DFT results

According to DFT-r2SCAN, an In atom (neighbours O at 2.07, 2.17, 2.18 and 2.28 Å; H at 1.75 Å; nearest metal Ga at 3.22 Å; 1.75 Å from the defect) at interstitial H (charge -1; as H on metal; nearest metals In at 1.8 Å, Ga at 2.5 Å, Zn at 2.7 Å, In at 3.0 Å and Ga at 3.1 Å) in amorphous InGaZnO_x (In/Ga/Zn molar ratio 3/2/1) (remark: such values missed their lab check, which had only other elements; a learned potential made the glass; usually not the lowest form at this charge) has a quadrupole coupling constant C_Q of ¹¹⁵In of -433 MHz and an electric-field-gradient (EFG) asymmetry η of 0.38.